1. one Ni-for-Al substitution 5.7 Å deep in NiAl(100) with Al termination: rev-vdW-DF2 (remark: this method missed its lab check on pure metals; the clean slab may be magnetic) energy change on replacing one Al with Ni (solid Al and ferromagnetic solid Ni reservoirs) 1.05 eV
2. hydrogen-passivated germanium (110) surface, reaction CH3(g) + H* → CH4(g) (abstraction by a radical) at a surface Ge atom, 1.36 nm² cell: RPBE//r²SCAN+rVV10 (remark: not checked against measurements) adsorption energy before reaction, E(adsorbed) − E(separated) 0.04 eV, E(separated products) − E(separated reactants) -1.72 eV, energy of the adsorbed products relative to the separated reactants, before desorption -1.69 eV, desorption energy of the gaseous product -0.03 eV
3. CCHCHCHC* → CHCHCHC* + C* on aluminum/copper-terminated θ-CuAl$_{2}$(101): rev-vdW-DF2 (remark: not checked against measurements; the surface itself rearranges) reaction energy with each species adsorbed separately 0.58 eV
4. CH$_{3}$CH(CH$_{3}$)NC(CH$_{2}$)NC(CH$_{3}$)CH$_{3}$ on η2-CuAl(001) with mixed Al/Cu termination (cell axes ordered b < c < a): r²SCAN+rVV10//rev-vdW-DF2 (remark: the same calculation in rev-vdW-DF2 missed its lab check) formation energy E$_{f}$ with respect to gaseous CH$_{4}$, NH$_{3}$ and H$_{2}$ 6.92 eV
5. amorphous In-Zn-O with In:Zn = 2:1, In atom (bonded to 5 O; 3.40 Å from the defect) at an O vacancy (charge +2; the missing O was bonded to 3 In; nearest metals In at 2.0 Å, In at 2.0 Å, In at 2.2 Å, In at 3.4 Å and In at 3.4 Å): HSE06 on r²SCAN geometries (remark: such values missed their lab check, which had only other elements; a learned potential made the glass) C_Q(¹¹⁵In) 158 MHz
6. Mo2N (I41/amd), Sb on Mo's site: RPBE on r²SCAN geometries (remark: not checked against measurements; the host's order may not be its lowest; the perfect host can distort, which makes this less sure) solution energy of Sb relative to bulk Sb and bulk Mo 2.72 eV
7. HfC (hafnium carbide) (Fm$\bar{3}$m, #225), interstitial Au: optB86b-vdW on r²SCAN geometries (remark: not checked against measurements; it pushes an atom of C off its site) solution energy of Au relative to bulk Au 7.82 eV
8. zinc-blende GaAs (F-43m), Mg on Ga's site next to interstitial Li, charge 0, atom: Mg with 4 As at 2.52 to 2.60 Å and 1 Li at 2.89 Å, part of the defect: HSE06 ΔSCF on r²SCAN geometries (remark: such values missed their lab check, which had only other elements; one k-point can split like atoms by about 0.3 eV; the frozen core may make Mg's shifts 10 to 20% too large) Mg 2p XPS chemical shift vs. Mg on the Ga site (q = -1) 0.37 eV
9. Pd-for-Zr substitution in amorphous Ru$_{50}$Zr$_{50}$, mean over sites: r²SCAN (remark: not checked against measurements; a learned potential made the glass; only 1 site gave a value) substitution energy relative to bulk Pd and bulk Zr 1.06 eV
10. the aqueous conversion of [Y(C2HO4)(H2O)6]²⁺ (square antiprismatic, singlet, ligand bound by 2 carboxyl O, protonated at carboxyl O) to [Y(C2HO4)(H2O)8]²⁺ (capped square antiprismatic, singlet, ligand bound by 1 carboxyl O, protonated at carboxyl O), balanced by liquid water; ligand, in any protonation state: oxalate: LC-ωPBE-D3(BJ)/SMD//B3LYP-D4 with no outer waters (remark: not checked against measurements) change in standard Gibbs free energy at 25 °C 35.2 kJ mol⁻¹
11. Si occupying one C site near the interface between (1$\bar{1}$00)-oriented 4H-SiC and its SiO$_{2}$ overlayer, 0.2 Å into the amorphous SiO2 from interface 2, at a site bonded to 1 O + 3 Si: HSE (remark: one site in one model; shallow levels aren't counted; its depth differs with its charge) lowest-formation-energy charge state with the Fermi level at the valence band edge of 4H-SiC 2 e, thermodynamically stable charge state with the Fermi level at the 4H-SiC CBM 0.00 e
12. Hf(NH$_{2}$)(HF)* formation from Hf(NH$_{3}$)F* on Hf/N-terminated HfN(100): harmonic transition-state theory on optB88-vdW//rev-vdW-DF2 (remark: the same calculation in rev-vdW-DF2 missed its lab check on barriers; probably too high; no saddle, and the path may rise further; a reactant or product has no intact minimum) log10 of the rate constant of the forward reaction in s⁻¹ at 200 °C -9.9, log10 of the rate constant of the forward reaction in s⁻¹ at 300 °C -5.5, log10 of the rate constant of the forward reaction in s⁻¹ at 400 °C -2.5